r²SCAN run on tantalum carbide (TaC) [Fm3̄m], isolated [110] nanowire with a diameter of 0.6 nm, made, Ta₄C₄ per period, 8 atoms in total (remark: magnetic here, unlike the bulk, perhaps spuriously) finished: largest atomic magnetic moment = 0.34 μB, lowest atomic magnetic moment (negative if opposed to the largest) = -0.34 μB, net sum of the atomic magnetic moments (per 8-atom cell) = 0.00 μB
r2SCAN with HSE06 band edges + a hydrogenic model with r2SCAN's band mass run on Ga7AlAs8 [F-43m], Li on Al's site, an ordered alloy, in the growth that favours it most, with chemical potentials relative to the elements of -1.15 eV for Li and -1.23 eV for Al (remark: not checked against measurements) finished: formation energy with Fermi level at valence band top (charge 0) = 2.33 eV, formation energy with Fermi level at valence band top (charge -1) = 2.36 eV
transition-state theory with Eckart tunneling on PW6B95-D3(BJ)//ωB97X-D3(BJ) run on gas-phase proton-transfer reaction BCl₂I + HI → BClI₂ + HCl (remark: the same calculation in ωB97M-V missed its lab check on rates) finished: log10 of the rate constant in cm³ molecule⁻¹ s⁻¹ (100 °C, high-pressure limit) = -27.0, log10 of the rate constant in cm³ molecule⁻¹ s⁻¹ (200 °C, high-pressure limit) = -24.1, log10 of the rate constant in cm³ molecule⁻¹ s⁻¹ (300 °C, high-pressure limit) = -22.1, log10 of the rate constant in cm³ molecule⁻¹ s⁻¹ (400 °C, high-pressure limit) = -20.7
HSE run on W-site Co next to a Se-site O in an unsupported 2H-WSe₂ monolayer (remark: such sites, shapes and spins missed their lab check) finished: Bader charge of the Co atom (charge -1) = 0.89 e, distance from the O atom to its nearest neighbour, W (charge -1) = 1.96 Å, Bader charge of the O atom (charge -1) = -1.15 e, net spin moment (charge -2) = 5 μB, distance from the Co atom to its nearest neighbour, O (charge -2) = 2.18 Å, Bader charge of the Co atom (charge -2) = 0.93 e
HSE06 ΔSCF on r2SCAN+rVV10 geometries run on OH/NH-terminated β-Si₃N₄(0001) with 6.0 OH nm⁻² and 6.0 NH nm⁻², Ta atom (in C16H40N4Ta, which has no bond to the surface; bonded to 4 N) of reacted Ta(NtBu)(NEt2)3 (turned into C16H40N4Ta (with H from the slab, with no bond to the surface)), surface concentration Γ = 0.67 nm⁻² (remark: not checked against measurements; the surface is metastable, as it has a lower form; other products may be lower; less sure for a transition metal in a compound) finished: core-level Ta 4f7/2 binding-energy shift (relative to Ta bonded to 4 N in gaseous Ta(NtBu)(NEt2)3) = 1.34 eV
r2SCAN+rVV10 on r2SCAN geometries run on single interstitial Au atom in a-Si₃N₄, average of the lowest-energy sites of the cells (remark: not checked against measurements; a learned potential made the glass; charge or spin leaves the guest in some cells; the guest binds to a flaw of the glass in some cells; inside a band) finished: transition level above valence band (+3/+2) = -0.61 eV
BEEF-vdW on rescaled rev-vdW-DF2 geometries run on boron interstitial in the subsurface region of NiAl(100) (Al-terminated), B coverage of 1.5 atoms/nm², most favorable site at most 2.15 Å beneath the surface (remark: the same calculation in rev-vdW-DF2 missed its lab check on pure metals; the clean slab may be magnetic; a host atom moved far off its site; metastable, as a structure with a displaced host atom lies lower) finished: absorption energy (B taken from gaseous BH3 minus 3/2 H2, negative if exothermic) = 0.94 eV
GGA-PBEsol run on Q³ α-cristobalite SiO₂(101) surface (4.9 SiOH nm⁻²), band of the O-H stretch of OH bonded to Si (one mode per cell) at the reacting site before the step Si-O-H* + HfCl4 → Si-O-HfCl3* + HCl (earlier: SiCl4 binds at O-H and loses Cl as HCl, then H2O replaces the grafted group's Cl with OH, releasing HCl (three times)), A_cell = 1.6 nm² (remark: such values missed their lab check in r2SCAN+rVV10) finished: harmonic wavenumber = 3757 cm-1
PW6B95-D3(BJ)//ωB97X-D3(BJ) (ωB97X-V for some structures) run on product complex of the vapor-phase ligand redistribution WH₂(O)Cl₂ + AlH₃ → WH₃(O)Cl + AlH₂Cl, calculated as a singlet (remark: not checked against measurements) finished: enthalpy at 298 K relative to the separated reactants = -174.1 kJ/mol
optB88-vdW//rev-vdW-DF2 run on loss of one O atom from adsorbed HCHO to the Ru(0001) surface, leaving CH₂* and O*, at a CH₃ precoverage of 5.9 per nm², lateral cell area: 1.02 nm² (remark: the same calculation in rev-vdW-DF2 missed its lab check on clean surfaces' barriers) finished: activation barrier from the adsorbed reactant = 0.75 eV, reverse activation barrier from the separately adsorbed products = 1.61 eV, energy of the transition state less that on the clean surface, both relative to the gas = 0.05 eV
HSE06+D3(BJ) run on selenium vacancy near the interface of amorphous Al₂O₃ on monolayer WSe₂, z = 1.5 Å into the ML WSe₂ from interface 2, site with 3 W nearest neighbours (remark: one site in one model; not converged with the cell's size; this method missed its lab check) finished: vertical level above valence band of monolayer WSe2 (charge -1 to -2) = 1.98 eV, relaxation energy after the vertical transition (charge -1 to -2) = 0.25 eV, vertical level above valence band of monolayer WSe2 (charge -2 to -1) = 1.49 eV, relaxation energy after the vertical transition (charge -2 to -1) = 0.24 eV, mass-weighted displacement ΔQ between the charge states (-1/-2) = 4.1 amu^½ Å
r²SCAN run on magnesium oxide (MgO), Sb interstitial, minimum-energy geometry along the jump path (remark: not checked against measurements) finished: relaxation volume (charge -1, Fermi level at the valence band top) = 53.1 Å³, relaxation volume (charge -1, Fermi level at the conduction band bottom) = 43.3 Å³